DFT results

PET-OMAD-S (machine-learned potential) gives Ga2STe2 (No. 44) a cell volume per atom of 27.7 Å³ per atom.